Simulation summary

PBEsol gives AlCo3 (Pm-3m) a formation energy of -0.18 eV/atom.
PBE predicts that the (010) surface plane of monoclinic ordered W0.5Mo0.5Si2 (P21/m) (film 4.5 angstroms in thickness) has a density of states within about 0.2 eV of the Fermi level of 0.630 states/eV per atom.
Experimentally, MnTe (NiAs type, P63/mmc) has an ordered moment of 5 μB (for Mn). PBEsol gives cubic MnTe (Fm-3m) (remark: not the ground state) a density of states within about 0.2 eV of the Fermi level of 0.743 states/eV per atom, a mean Fermi velocity of 5.332 10⁵ m/s, a spin polarisation near the Fermi level of -37.48 % and a largest spin moment on one atom of 3.789 μB.
LDA gives a neutral Li-on-Pt antisite (site 1 of 3) in Li4Pt3Pd3B2 (P21) (24-atom cell) a density of states within about 0.4 eV of the Fermi level of 0.288 states/eV per atom.